{"formula": "MgSn5O6", "sg": "P4mm", "xc": "PBE+D3(BJ)", "electron band mass [m_e]": 0.35}
{"formula": "Zn₅HgTe₆", "sg": "P3m1, trigonal", "xc": "DFT-PBE", "electron band mass [m_e]": 0.05}